Q: What does HSE06 hybrid DFT give for hexagonal La$_2$O$_2$S?
A: The κ$_L$ along the highest-κ$_L$ direction (HSE06, 300 K) is 11.27 W m⁻¹ K⁻¹.

Q: What does r2SCAN meta-GGA give for CaHf$_{15}$O$_{31}$ [P1] (remark: without LO-TO splitting)?
A: The highest optical phonon frequency at Γ is 790 cm-1.

Task: estimate the Boltzmann equation in PET-MAD, on a structure that the potential relaxed and DFT didn't result for CdMgS$_4$Zn$_2$ [I-42m] (temperature: 300, grain: 20).
Answer: mean LTC in 20 nm grains at room temperature from Boltzmann transport calculations using a machine-learned force field 2.15 W m⁻¹ K⁻¹

Q: What does AMSET without the carriers' screening of phonons (r²SCAN's bands fitted to HSE06's, with spin-orbit coupling) give for Ga$_4$Sb$_2$SnTe [I-42m]?
A: The polar optical phonon (POP) fraction of intrinsic hole scattering at 600 K is 77 %, the ratio of the maximum p-type power factor along the best axis to the worst-axis power factor at the same carrier concentration (AMSET, 600 K) is 1.0, the (S²σ)_max for hole doping along the highest-PF axis (AMSET, T = 600 K) is 41.9 μW/(cm K²), the p-type conductivity at p = 10¹⁹ cm⁻³ and 600 K (AMSET) is 249 S/cm and the hole mobility at p = 10¹⁹ cm⁻³ and 600 K (AMSET) is 155 cm² V⁻¹ s⁻¹.

Task: estimate the HSE06 hybrid DFT result for SrAu2GeSe4 [I222].
Answer: calculated electronic band gap 1.44 eV

Task: estimate the r²SCAN+rVV10 result for La5Sn3 [P63/mcm].
Answer: density 6.37 g/cm3, energy relative to the most stable decomposition products -2 meV/atom, cohesive energy E$_c$ 4.78 eV/atom and total DOS at the Fermi energy 0.56 per eV per atom

Q: What does optB86b-vdW give for Ge$_2$Te$_3$ [P-3m1]?
A: The formation enthalpy is -0.04 eV/atom.

Task: estimate the r2SCAN meta-GGA result for the (100) surface of C$_5$Ca$_4$Ni$_2$Ru [C2/m].
Answer: workfunction 2.54 eV

Q: What does r²SCAN+rVV10 give for the (103) surface of O$_8$SiZr$_3$ [I-42m]?
A: The surface energy γ is 1.77 J m⁻².

Task: estimate the r2SCAN meta-GGA result for GeLi$_2$O$_4$Zn [Pc].
Answer: formation enthalpy -2.04 eV/atom

Q: What does r2SCAN meta-GGA give for As$_2$CuGa$_3$Te$_2$ [P-4m2]?
A: The total magnetic moment per atom is 0.00 μ_B/atom.

Task: estimate the r²SCAN+rVV10 result for TlLuS2 [R-3m].
Answer: K$_0$ 55 GPa

Q: What does Boltzmann equation in the hybrid HSE06 give for Ba4TiO6 [R-3c]?
A: The relative coherence contribution to the lattice thermal conductivity at room temperature (BTE, HSE06) is 25.70 %, the anisotropy factor κ$_{lat}$(max)/κ$_{lat}$(min) at room temperature from the BTE with the HSE06 hybrid functional is 1.23, the HSE06 lattice thermal conductivity along the least conductive direction at room temperature is 1.70 W m⁻¹ K⁻¹, the mode-averaged relative phonon linewidth ⟨Γ/ω⟩ (HSE06 + BTE, 300 K) is 6.78 % and the HSE06-BTE ⟨κ$_l$⟩ at room temperature is 1.83 W m⁻¹ K⁻¹.

Task: estimate the AMSET without the carriers' screening of phonons (r²SCAN's bands fitted to HSE06's, with spin-orbit coupling) result for MgSnAsP [I212121].
Answer: S (AMSET, n$_e$ = 10¹⁹ cm⁻³, T = 600 K) -150 μV K⁻¹, Fröhlich scattering rate for electrons in the pristine material at 600 K 26.3 per ps, Fröhlich scattering fraction for electrons in the impurity-free crystal at 600 K 95 % and n-type electrical conductivity from AMSET at a carrier density of 10¹⁹ cm⁻³ and T = 600 K 329 S/cm

Q: What does HSE06, on the structure from r²SCAN, of the electrons alone, at long wavelengths give for Mn2InCr3Se8 [R-3m]?
A: The optical birefringence is 0.075 and the refractive index is 2.916.

Task: estimate the HSE06 hybrid DFT result for α-O$_5$TiY$_2$.
Answer: BTE-calculated a-axis lattice thermal conductivity κ$_L$ at room temperature at the HSE06 level 5.77 W m⁻¹ K⁻¹, HSE06-BTE κ$_l$ ∥ b at room temperature 9.78 W m⁻¹ K⁻¹, c-axis κ$_l$ at room temperature obtained by solving the BTE at the HSE06 level 6.24 W m⁻¹ K⁻¹, MFP below which phonons contribute 50% of κ$_{lat}$ at room temperature (HSE06, BTE) 53.8 nm, average isotopically pure lattice thermal conductivity at room temperature (BTE, HSE06) 7.28 W m⁻¹ K⁻¹ and Γ$_{4ph}$/Γ$_{total}$ of heat-carrying modes (300 K, BTE, HSE06) 2.9 %